DFT results

## Fe2MnNi5Pt2 in P4mm
PET-OMat-S (machine-learned potential) results
Voigt–Reuss–Hill shear modulus: 71.40 GPa
Hill-averaged Young's modulus: 189.5 GPa
elastic stiffness constant C11: 297.1 GPa
elastic stiffness constant C12: 96.79 GPa
elastic stiffness constant C13: 157.4 GPa
elastic stiffness constant C33: 227.6 GPa

## Co7Ge in Fm-3m
PET-OMat-S (machine-learned potential) results
Voigt–Reuss–Hill shear modulus: 78.62 GPa
Hill-averaged Young's modulus: 198.7 GPa
elastic stiffness constant C11: 200.1 GPa
elastic stiffness constant C12: 110.0 GPa
elastic stiffness constant C44: 114.1 GPa
ν_VRH: 0.264